compound & space group & system & functional & remark & ¹³⁹La isotropic hyperfine coupling constant [MHz] & anisotropic ¹³⁹La hyperfine coupling constant b (A∥ = a + 2b) [MHz] \\
\hline
hexagonal La2O3 & P-3m1 & Fe on La's site, charge +2, spin 7/2, about Cs symmetry, nucleus: La with 7 O at 2.33 to 2.71 Å, 5.87 Å from the atom with the most spin, mean of 2 alike & DD-PBE0 on HSE06 geometries & hardly checked against measurements for such a metal; the isotropic part lacks core polarization & 1.06 & 3.68 \\